DFT results

At the r²SCAN + one-dimensional multiphonon theory with HSE06 coupling level, carbon replacing oxygen next to silicon replacing hafnium (C_O–Si_Hf) in monoclinic HfO₂ (O site with Hf coordination number 4 and average bond distance 2.20 Å, supercell moment 0 μB for charge 0, 1 μB for charge -1) (remark: it has rearranged away from the named sites; one charge is never the lowest (negative U); a lower electronic state was found; one vibration describes it poorly; the host also self-traps holes; other routes probably dominate; such values missed their lab check badly, and real capture can be far faster) shows a hole trapping cross-section at 300 K, direct multiphonon mechanism, trap charge -1 before capture of 9.9e-16 cm². According to r²SCAN+rVV10, the band of the Si-O stretch of OH bonded to Si (the lower in wavenumber of 2 such; one mode per cell) at the reacting site before the step O-H* + O-Hf(NEtMe)3* → (O)2Hf(NEtMe)2* + HNEtMe (earlier: Hf(NEtMe)4 binds at O-H and loses NEtMe as HNEtMe) on amorphous SiO₂ surface carrying 4.1 × 10¹⁴ OH/cm² (slab model with a cell area of 1.5 nm²) (remark: such values missed their lab check in r2SCAN+rVV10; one small patch, and a learned potential made the glass; less sure, as it couples to atoms that were held) has an ω_harm of 915 cm-1 and a harmonic wavenumber ν̃ of the deuterated analogue (D instead of H) of 918 cm-1. According to HSE06, Cl on O's site next to Zn on Ga's site in beta-Ga2O3 in C2/m (charge +1, spin 1/2, on the Ga site with 4 O at a mean 1.84 Å and the O site with 3 Ga at a mean 1.91 Å, about C1 symmetry, nucleus: O with 2 Ga at 1.90 to 2.01 Å and 1 Zn at 1.93 Å, with the most spin) has an isotropic ¹⁷O hyperfine constant A_iso of -72.9 MHz, a ¹⁷O anisotropic hfi parameter (A∥ − a)/2 of -101 MHz, a ¹⁷O quadrupole coupling constant of -8.15 MHz, a nuclear quadrupole coupling asymmetry η of 0.38, a spin density integrated over the atom's Voronoi cell of 0.637 electrons and a s-projected spin magnetization within the atom's PAW sphere of 0.013 electrons. At the r²SCAN level, InAlP2 (P-4m2) with Zn on 3.12% of the Al sites (3.4×10²⁰ cm⁻³) (ordered alloy, periodic array of neutral dopants, at the undoped r2SCAN lattice, no spin-orbit coupling) (remark: not checked against measurements) shows an energy of the conduction valley at 0.21 of the way from Γ to Z relative to the band edge in the undoped host of 0.134 eV, a variation with doping of Ec − E_CBM for the valley at 0.21 of the way from Γ to Z of -0.007 eV, an undoped-host energy of the conduction-band valley at R measured from the conduction band minimum of 0.267 eV and a shift on doping of the R conduction valley relative to the conduction band minimum of -0.013 eV. According to dielectric-dependent r²SCAN hybrid on r²SCAN geometries, S_C at the C core of the basal-plane 90° Shockley partial dislocation in C1 Si1 in #186 (4H polytype, Burgers vector 1/3⟨1-100⟩, line along ⟨11-20⟩, glide plane (0001), core structure: glide set, with the single-period reconstruction, one defect per 12.3 Å of line) (remark: the same calculation in r2SCAN missed its lab check in Si; the clean core has a lower form, which was corrected for) has a segregation energy from the bulk (charge state +2) to the dislocation core (charge state +1), Fermi level at mid-gap, sign chosen so that positive means attraction of 1.79 eV. At the RPBE//r²SCAN+rVV10 level, the reaction GeCl2(g) → GeCl2* (addition to dangling bonds; the Ge atom bridges the two sites) at the two atoms of one dimer (bare Ge and bare Ge) on Cl/Ge(001)-(2×1), Cl-covered everywhere but the reaction site (2.56 nm² simulation cell) (remark: not checked against measurements) shows a reaction energy relative to the separated reactants of 0.08 eV. At the r²SCAN+rVV10 level, AlN(101̄0) terminated by one OH per top Al and one H per top N, loaded with 6.5 HCl/nm² (in-plane supercell area: 0.93 nm2) (remark: a rebuilt layer, which a real surface needn't reach; the starting surface has a lower form) shows a pre-modification mean Bader charge, lifted surface Al bonded to 2 added Cl of 2.52 e, a ⟨q_Bader⟩ after modification, lifted surface Al bonded to 2 added Cl of 2.50 e, an average length on the unmodified surface of the back bonds to N that stay intact, for surface Al later lifted and bonded to 2 added Cl of 1.896 Å and a final mean length of the Al–N back bonds that survive modification, for surface Al lifted and bonded to 2 added Cl of 1.877 Å. At the HSE06 level, fluorine replacing oxygen next to hafnium replacing aluminum (F_O–Hf_Al) in θ-Al₂O₃ in #12 (ground-state configuration in each charge state) (remark: not checked against measurements) shows a trace of the relaxation volume tensor for q = -2, EF at the VBM of 17.5 Å3, a charge-state -2 relaxation volume, Fermi level pinned to the conduction band edge of 2.9 Å3, a gradient of formation energy against tensile biaxial strain, (001) plane, charge -2, p-type limit (EF at VBM) of -298 meV/% and a ∂E_form/∂ε for [100] uniaxial loading with free lateral relaxation, tensile strain positive, charge -2, Fermi energy at the VBM of -121 meV/%. According to RPBE//rev-vdW-DF2, the reaction Si(CH₃)(CHCH₂)* → SiCH₃* + CH₂CH* on Al/Cu-terminated η2-CuAl(001) (axes b < c < a) has an activation barrier relative to the adsorbed reactant of 0.99 eV. According to HSE06 ΔSCF on r²SCAN+rVV10 geometries, a C atom (bonded to 2 H, N and C) of intact adsorbed BuNH2 on hydroxylated monoclinic ZrO2(-111), with 4.5 bridging OH per nm² (coverage 0.75 per nm²) (remark: its lab check passed, but had no case like this; a bond of the surface opens) has a C 1s BE (vs. E_vac of the adsorbate-free surface, one-point calibration to experiment) of 290.57 eV. At the r²SCAN level, an O atom (bonded to 1 In and 2 Ga; 3.41 Å from the defect) at an O vacancy holding one H (charge +1; as H on metal; the missing O was bonded to 1 In, 1 Ga and 1 Zn; nearest metals Ga at 1.7 Å, In at 2.0 Å, Zn at 3.2 Å, Ga at 3.2 Å and In at 3.7 Å) in amorphous In-Ga-Zn-O (In:Ga:Zn = 3:2:1) (remark: not checked against measurements; a learned potential made the glass; includes a lasting rearrangement of the glass; without the cell's charged background, about 0.2 eV higher per unit of positive charge; with the core hole its sign may differ) shows an initial-state O 1s core-level shift (CLS) from the mean O binding energy in the defect-free film of 0.09 eV and an O 1s BE shift (initial state only, same atom, defective minus pristine) of 0.18 eV. According to RPBE ΔSCF on r²SCAN+rVV10 geometries, a Ru atom (bonded to H and 6 C, and to 2 Si and Ni of the surface) of intact adsorbed RuCp2 on bare NiSi(010), in the setting Pnma, whose b is the shortest axis (coverage 0.89 per nm²) (remark: its lab check passed, but had no case like this; the thin slab distorts; the surface is metastable, as it has a lower form; partly dissociated, with a bond stretched by over 18%; its calibration, in a metal, may not carry over; less sure for a transition metal in a compound) has a Ru 3d5/2 core-level binding energy relative to EF (calibrated against one experimental peak) of 280.03 eV.